{"formula": "samarium orthochromite", "sg": "Pnma, no. 62", "xc": "revPBE+D3", "remark": "4f moments left out", "m_spin(Cr) [Bohr magnetons]": 2.25}